{"formula": "tetragonal AgCu5", "sg": "P4/mmm, no. 123", "xc": "SevenNet-0 (machine-learned potential)", "cell volume per atom [A^3/atom]": 12.9}